Calculated properties

Crystal; Space group; Method; Remark; ΔH_f [eV/atom]
InGaP2; P3m1; r2SCAN meta-GGA; -; -0.4
delafossite YCuO2; R-3m, no. 166; MACE-MPA-0 (machine-learned potential); -; -2.5
ordered Ga0.8Al0.2Bi; Imm2, no. 44; PET-OMat-S (machine-learned potential); -; 0.1
TiIrO4; I-4m2, no. 119; DFT (PBE); -; -1.7
ordered Mg0.5Cd0.5S; R3m, no. 160; r2SCAN meta-GGA; -; -1.2
CoRuPt2Ni4Si8; Cm, no. 8; MS2; doubtful: it includes the strain energy of another functional's geometry; -0.4
Pb4Ga2NbVO12; I4/mmm, no. 139; DFT (PBEsol); -; -1.8
HfZrCN; P3m1, no. 156; SevenNet-l3i5 (machine-learned potential); -; -1.3